Task: estimate the DFT-PBEsol result for SrCa2Cd (Cmcm) (wavelength: 532, thickness: 10).
Answer: colour coordinate b* 5, C*_ab 6, planar-surface α_s 29 %, light transmittance τ_v of a layer of thickness 10 nm under daylight illumination 57 %, spectral width of the hyperbolic region 0.00 eV and reflectance contrast between polarisations at 532 nm 12 points

Q: What does DFT-PBEsol give for KMo3S3 (P6_3/m) (wavelength: 633, thickness: 10)?
A: The colour coordinate b* is -5, the C*_ab is 6, the planar-surface α_s is 62 %, the light transmittance τ_v of a layer of thickness 10 nm under daylight illumination is 30 %, the spectral width of the hyperbolic region is 0.42 eV and the reflectance contrast between polarisations at 633 nm is 14 points.

Task: estimate the DFT-PBEsol result for MgPdCd (P4/nmm) (wavelength: 800, thickness: 10).
Answer: colour coordinate b* 7, C*_ab 7, planar-surface α_s 22 %, light transmittance τ_v of a layer of thickness 10 nm under daylight illumination 40 %, spectral width of the hyperbolic region 0.00 eV and reflectance contrast between polarisations at 800 nm 15 points

Task: estimate the DFT-r2SCAN result for NaGa4 (I4/mmm) (wavelength: 221, thickness: 10).
Answer: colour coordinate b* -2, C*_ab 2, planar-surface α_s 38 %, light transmittance τ_v of a layer of thickness 10 nm under daylight illumination 19 %, spectral width of the hyperbolic region 0.06 eV and reflectance contrast between polarisations at 221 nm 5 points

Task: estimate the DFT-PBEsol result for T2-W5SiB2 (wavelength: 633, thickness: 10).
Answer: colour coordinate b* 12, C*_ab 12, planar-surface α_s 32 %, light transmittance τ_v of a layer of thickness 10 nm under daylight illumination 26 %, spectral width of the hyperbolic region 0.00 eV and reflectance contrast between polarisations at 633 nm 1 points

Q: What does DFT-r2SCAN give for ScNbB4 (P6/mmm) (wavelength: 633, thickness: 10)?
A: The colour coordinate b* is 3, the C*_ab is 3, the planar-surface α_s is 44 %, the light transmittance τ_v of a layer of thickness 10 nm under daylight illumination is 21 %, the spectral width of the hyperbolic region is 0.00 eV and the reflectance contrast between polarisations at 633 nm is 0 points.

Task: estimate the DFT-r2SCAN result for TaCoP (Pnma) (wavelength: 633, thickness: 10).
Answer: colour coordinate b* 1, C*_ab 3, planar-surface α_s 46 %, light transmittance τ_v of a layer of thickness 10 nm under daylight illumination 20 %, spectral width of the hyperbolic region 0.00 eV and reflectance contrast between polarisations at 633 nm 6 points

Task: estimate the DFT-r2SCAN result for TaW2Te6 (Cm) (wavelength: 633, thickness: 10).
Answer: colour coordinate b* 3, C*_ab 5, planar-surface α_s 61 %, light transmittance τ_v of a layer of thickness 10 nm under daylight illumination 28 %, spectral width of the hyperbolic region 0.29 eV and reflectance contrast between polarisations at 633 nm 4 points

Q: What does DFT-PBEsol give for LiCa2CuSb4 (P-4m2) (wavelength: 633, thickness: 10)?
A: The colour coordinate b* is 27, the C*_ab is 28, the planar-surface α_s is 35 %, the light transmittance τ_v of a layer of thickness 10 nm under daylight illumination is 66 %, the spectral width of the hyperbolic region is 0.02 eV and the reflectance contrast between polarisations at 633 nm is 47 points.

Q: What does DFT-PBEsol give for BaHg2Sn2 (I4/mmm) (wavelength: 800, thickness: 10)?
A: The colour coordinate b* is -4, the C*_ab is 4, the planar-surface α_s is 38 %, the light transmittance τ_v of a layer of thickness 10 nm under daylight illumination is 17 %, the spectral width of the hyperbolic region is 0.00 eV and the reflectance contrast between polarisations at 800 nm is 10 points.

Task: estimate the r²SCAN+rVV10 result for K2Hf3Se3S3 (Cm) (wavelength: 633, thickness: 10).
Answer: colour coordinate b* -18, C*_ab 19, planar-surface α_s 66 %, luminous transmittance T_lum at a film thickness of 10 nm 82 % and spectral width of the hyperbolic region 1.10 eV

Q: What does DFT-PBEsol give for SrCu2Ga (R-3m) (wavelength: 633, thickness: 10)?
A: The colour coordinate b* is 12, the C*_ab is 12, the planar-surface α_s is 33 %, the luminous transmittance T_lum at a film thickness of 10 nm is 50 % and the spectral width of the hyperbolic region is 0.00 eV.